{"formula": "AuLiCuPSe4", "sg": "I-4", "case": "+1% uniaxial strain along [001]", "xc": "r2SCAN+SOC", "energy relative to the unstrained structure [meV atom⁻¹]": 0.208, "σ_uniaxial (tensile > 0) [GPa]": 0.303}
{"formula": "cubic GaSb", "case": "+2.4% [001]/[110] shear strain", "xc": "PET-OMAD-S (machine-learned potential)", "energy relative to the unstrained structure [meV atom⁻¹]": 1.786, "τ [GPa]": 0.835}
{"formula": "HgTe", "sg": "F-43m, cubic", "case": "+3% strain along the [111] axis, no transverse cell relaxation", "xc": "r2SCAN", "energy relative to the unstrained structure [meV atom⁻¹]": 6.405, "σ_uniaxial (tensile > 0) [GPa]": 1.917}
{"formula": "zinc-blende BP", "case": "uniaxial strain ∥ [110]: -2%", "xc": "CHGNet 0.3.0 (machine-learned potential)", "energy relative to the unstrained structure [meV atom⁻¹]": 0.902, "σ_uniaxial (tensile > 0) [GPa]": -1.150}
{"formula": "ordered Ga0.5Al0.5P0.5Sb0.5", "sg": "Pmm2, orthorhombic", "case": "under biaxial strain of +2% in the (010) plane", "xc": "MS0", "energy relative to the unstrained structure [meV atom⁻¹]": 10.91, "mean in-plane stress σ∥ (positive = tensile) [GPa]": 3.207}
{"formula": "Pb3SnSeTe3", "sg": "P4/mmm, tetragonal", "case": "under biaxial strain of +2% in the (001) plane", "xc": "r2SCAN", "energy relative to the unstrained structure [meV atom⁻¹]": 9.761, "mean in-plane stress σ∥ (positive = tensile) [GPa]": 2.241}
{"formula": "GaAl2N3", "sg": "P63mc", "case": "+0.5% biaxial strain in the (0001) plane", "xc": "SCAN+rVV10", "energy relative to the unstrained structure [meV atom⁻¹]": 0.756, "mean in-plane stress σ∥ (positive = tensile) [GPa]": 2.384}
{"formula": "RbCaSbI6", "sg": "P312, trigonal", "case": "under biaxial strain of -0.75% in the (0001) plane", "xc": "SG4", "energy relative to the unstrained structure [meV atom⁻¹]": 0.251, "mean in-plane stress σ∥ (positive = tensile) [GPa]": -0.107}
{"formula": "greenockite (CdS)", "case": "uniaxial strain ∥ [0001]: -1%", "xc": "r2SCAN", "energy relative to the unstrained structure [meV atom⁻¹]": 0.490, "σ_uniaxial (tensile > 0) [GPa]": -0.622}
{"formula": "ordered Cd0.4Zn0.6S0.4Se0.6", "sg": "Imm2, orthorhombic", "case": "under biaxial strain of +0.5% in the (001) plane", "xc": "LDA", "energy relative to the unstrained structure [meV atom⁻¹]": 0.248, "mean in-plane stress σ∥ (positive = tensile) [GPa]": 0.350}
{"formula": "YSH", "sg": "P-6m2, hexagonal", "case": "under biaxial strain of -1.6% in the (11-20) plane", "xc": "PET-OMat-S (machine-learned potential)", "energy relative to the unstrained structure [meV atom⁻¹]": 5.294, "mean in-plane stress σ∥ (positive = tensile) [GPa]": -3.543}
{"formula": "MoAs2", "sg": "C2/m, monoclinic", "case": "+4.5% [001]/[010] shear strain", "xc": "PET-MAD-S 1.6 (machine-learned potential)", "energy relative to the unstrained structure [meV atom⁻¹]": 8.984, "τ [GPa]": 3.688}
{"formula": "2H-WSe2", "sg": "P6_3/mmc, hexagonal", "case": "uniaxial strain ∥ [0001]: -2%", "xc": "LDA", "energy relative to the unstrained structure [meV atom⁻¹]": 1.604, "σ_uniaxial (tensile > 0) [GPa]": -1.294}
{"formula": "ordered In0.5Ga0.25Al0.25As0.75P0.25", "sg": "Cm, monoclinic", "case": "under biaxial strain of -2% in the (001) plane", "xc": "r2SCAN", "energy relative to the unstrained structure [meV atom⁻¹]": 7.744, "mean in-plane stress σ∥ (positive = tensile) [GPa]": -2.549}
{"formula": "Cd3Hg3Se5Te", "sg": "P3m1, trigonal", "case": "-1.5% equibiaxial strain in (10-10), other strain components zero", "xc": "PBEsol", "energy relative to the unstrained structure [meV atom⁻¹]": 4.637, "mean in-plane stress σ∥ (positive = tensile) [GPa]": -1.750}
{"formula": "GeAsSe", "sg": "Pnna", "case": "+3% biaxial strain in the (001) plane, other dimensions held", "xc": "rVV10", "remark": "doubtful: two programs disagree under rVV10", "energy relative to the unstrained structure [meV atom⁻¹]": 13.10}
{"formula": "Mo2Cr3Fe", "sg": "R-3m, rhombohedral", "case": "uniaxial strain ∥ [11-20]: -1.5%", "xc": "PET-OMat-S (machine-learned potential)", "energy relative to the unstrained structure [meV atom⁻¹]": 1.966, "σ_uniaxial (tensile > 0) [GPa]": -3.358}
{"formula": "monoclinic ZrO2", "sg": "P2_1/c, monoclinic", "case": "-3.6% strain along the [010] axis, no transverse cell relaxation", "xc": "PBEsol", "energy relative to the unstrained structure [meV atom⁻¹]": 18.59, "σ_uniaxial (tensile > 0) [GPa]": -11.99}
{"formula": "Ca2Cu2AsSb", "sg": "P-6m2", "case": "-2.4% biaxial strain in the (10-10) plane", "xc": "HSE06", "energy relative to the unstrained structure [meV atom⁻¹]": 10.16, "mean in-plane stress σ∥ (positive = tensile) [GPa]": -3.195}
{"formula": "Mg3Te2S", "sg": "Cc, monoclinic", "case": "under biaxial strain of -0.75% in the (001) plane", "xc": "PET-MAD-S 1.6 (machine-learned potential)", "energy relative to the unstrained structure [meV atom⁻¹]": 0.856, "mean in-plane stress σ∥ (positive = tensile) [GPa]": -0.618}
{"formula": "In3Se2S2", "sg": "C2/m, monoclinic", "case": "under biaxial strain of -3% in the (001) plane", "xc": "PET-OMat-S (machine-learned potential)", "energy relative to the unstrained structure [meV atom⁻¹]": 12.40, "mean in-plane stress σ∥ (positive = tensile) [GPa]": -2.794}
{"formula": "GeSi5C5Sn", "sg": "P3m1", "case": "+1.6% biaxial strain in the (0001) plane", "xc": "r2SCAN", "remark": "doubtful", "energy relative to the unstrained structure [meV atom⁻¹]": 7.850}
{"formula": "ZnAl2O4 spinel", "case": "under biaxial strain of -2% in the (110) plane", "xc": "MS-PBEl", "energy relative to the unstrained structure [meV atom⁻¹]": 10.47, "mean in-plane stress σ∥ (positive = tensile) [GPa]": -8.305}
{"formula": "TiSnO4", "sg": "I-4m2", "case": "+4.5% biaxial strain in the (001) plane, other dimensions held", "xc": "LDA", "energy relative to the unstrained structure [meV atom⁻¹]": 58.72, "mean in-plane stress σ∥ (positive = tensile) [GPa]": 15.32}
{"formula": "ordered Mg0.5Cd0.25Zn0.25Te", "sg": "Pmm2, orthorhombic", "case": "+1.12% [010]/[100] shear strain", "xc": "r2SCAN", "energy relative to the unstrained structure [meV atom⁻¹]": 0.122, "τ [GPa]": 0.106}
{"formula": "SnC", "sg": "P4_2/mnm, tetragonal", "case": "uniaxial strain ∥ [001]: +0.5%", "xc": "rev-vdW-DF2", "energy relative to the unstrained structure [meV atom⁻¹]": 0.293, "σ_uniaxial (tensile > 0) [GPa]": 1.150}
{"formula": "ordered KNa0.5Li0.5S0.5Se0.5", "sg": "Pmm2, orthorhombic", "case": "+1% equibiaxial strain in (100), other strain components zero", "xc": "r2SCAN", "energy relative to the unstrained structure [meV atom⁻¹]": 0.984, "mean in-plane stress σ∥ (positive = tensile) [GPa]": 0.602}
{"formula": "ordered Al0.75Ga0.25P0.5As0.5", "sg": "Amm2, orthorhombic", "case": "uniaxial strain ∥ [100]: -0.8%", "xc": "r2SCAN-L", "energy relative to the unstrained structure [meV atom⁻¹]": 0.705, "σ_uniaxial (tensile > 0) [GPa]": -1.067}
{"formula": "Pb2ZrTiO6", "sg": "Cm", "case": "-4.5% biaxial strain in the (010) plane, other dimensions held", "xc": "PBEsol", "energy relative to the unstrained structure [meV atom⁻¹]": 55.64, "mean in-plane stress σ∥ (positive = tensile) [GPa]": -16.40}
{"formula": "InBSb2", "sg": "P-4m2, tetragonal", "case": "uniaxial strain ∥ [100]: -1%", "xc": "HSE12s", "energy relative to the unstrained structure [meV atom⁻¹]": 0.808, "σ_uniaxial (tensile > 0) [GPa]": -1.021}
{"formula": "Nb2FePtSn2", "sg": "I-42d", "case": "+3% biaxial strain in the (100) plane", "xc": "r2SCAN+rVV10", "energy relative to the unstrained structure [meV atom⁻¹]": 29.87, "mean in-plane stress σ∥ (positive = tensile) [GPa]": 8.247}
{"formula": "ordered LiMg0.5Hg0.5F3", "sg": "R3, rhombohedral", "case": "uniaxial strain ∥ [0001]: +1%", "xc": "PBEsol", "energy relative to the unstrained structure [meV atom⁻¹]": 0.202, "σ_uniaxial (tensile > 0) [GPa]": 0.572}